bimolecular gas-phase insertion step GeH2 + HfF4 → Hf(GeH2F)F3 by ωB97X-D3(BJ) (remark: the bond is only partly broken in the product) => Hirshfeld charge at the Hf center of the product 0.85 e, Hirshfeld charge at the Ge center of the product 0.25 e